DFT results

compound  case  method  remark  sole stable charge state [e]
galena (PbS)  Mn substituting for Pb (MnPb)  DD-RSH-CAM  this method missed its lab check  0.00